Calculated properties

Within revPBE, LaLuAl2O6 in P-3m1 is found to have an average electron effective mass of 0.40 m₀.
LiInS2 in P3m1 was studied in mBJ, where its average electron effective mass equals 0.29 m₀.
Sr3NCl3 in Pm-3m was studied in PBEsol, where its calculated bandgap equals 1.1 eV.
SbI3Cl8 in P-1 was studied in r2SCAN+D3(BJ)-ATM (remark: doubtful), where its average electron effective mass equals 2.44 m₀.
TiCl2 in P-3m1 (at 1.5 GPa) was studied in PBE+D3(BJ), where its calculated bandgap equals 0.0 eV.
Within PET-MAD-S 1.6+D3(BJ) (machine-learned potential), a nanosheet of As2Te3 (-1.5% uniaxial strain along a shortest lattice vector) is found to have a strain-induced change in total energy of 0.980 meV per atom and a uniaxial stress (tension positive) of -0.527 N/m.
Li2Sn2C3 in R3m (+1.6% biaxial strain in the (0001) plane) was studied in PBE+D3, where its calculated bandgap equals 0.0 eV.
Within AM05, KLaTi2O6 in Amm2 is found to have a calculated bandgap of 1.9 eV.
Within HSE06@PBE, ordered Hf0.25Zr0.75O2 in P-4m2 (+2.4% uniaxial strain along [110], other dimensions held) is found to have a calculated bandgap of 5.9 eV.
NiCdZn2O4 in Cm was studied in PBE, where its formation enthalpy equals -1.0 eV per atom.
Within PBEsol, Mo2CoNi2 in I4mm (on the lattice of Fe2CoNi2) is found to have a total magnetic moment per atom of 0.3 Bohr magnetons per atom.
CdS in P63/mmc was studied in LDA (remark: doubtful: it includes the strain energy of another functional's geometry), where its total energy per atom referenced to the wurtzite (B4) structure equals 116.5 meV per atom.
TaNb6N7 in R-3 was studied in optB88-vdW (remark: doubtful: it includes the strain energy of another functional's geometry), where its formation enthalpy equals -1.4 eV per atom.
Within r²SCAN, a nanosheet of ordered MoTe1.5S0.5 (+4.8% biaxial strain in its plane) (remark: doubtful) is found to have an ionization potential (IP) of 4.8 eV.
Within AM05, SiSn in Fmmm (remark: without LO-TO splitting) is found to have a top zone-centre optical mode of 417 cm⁻¹.
Pd2HgCoO4 in C2/m was studied in MACE-MPA-0 (machine-learned potential), where its cell volume per atom equals 13 Å³ per atom.
AgAsSe2 in R-3m was studied in PBE, where its N(E) within ~0.2 eV of EF equals 0.106 states/eV per atom.
Within PBE, tetrataenite (NiFe) (remark: without LO-TO splitting) is found to have a top zone-centre optical mode of 290 cm⁻¹.
HfTaS3Se in P3m1 (-1.5% uniaxial strain along [1-100]) was studied in PBE+D3(BJ), where its cell volume per atom equals 20 Å³ per atom.
Within LDA, In5GaN6 in P-4m2 (remark: doubtful: it includes the strain energy of another functional's geometry) is found to have a formation enthalpy of -0.3 eV per atom.
Ga5AlP6 in P3m1 (-1% uniaxial strain along [1-100]) was studied in LDA, where its harmonic mean of the directional hole effective masses equals 0.251 m₀.
Within PBEsol, Ta2WC3 in C2/m (-1% biaxial strain in the (001) plane) is found to have a N(E) within ~0.4 eV of EF of 0.358 states/eV per atom, a strain-induced change in total energy of 4.509 meV per atom and a half-trace of the in-plane stress tensor (compression negative) of -6.777 GPa.
A nanosheet of RhO2 (+1% biaxial strain in its plane) was studied in PBE, where its N(E) within ~0.2 eV of EF equals 1.000 states/eV per atom, its strain-induced change in total energy equals 2.935 meV per atom and its average in-plane stress σ2D (+ tensile, − compressive) equals 1.736 N/m.
Within PBEsol, a nanosheet of TaTe2 (on the lattice of PtTe2) is found to have a work function φ of 4.7 eV.